Simulation summary

[HSE12s] ordered Ba0.5Sr0.5Nb2O6 (P2/m, no. 10) (remark: doubtful: it includes the strain energy of another functional's geometry): energy of mixing from BaNb2O6 and SrNb2O6 in the Pbam structure = 3.723 meV/atom